Compound, System, Method, Electronic DOS in a window of about ±0.2 eV centered on the Fermi energy [states/eV per atom]
Li-Pd compound LiPd, "(11-20) surface slab, thickness ~10 Å, Cd replacing the outermost Li atoms", r²SCAN, 0.335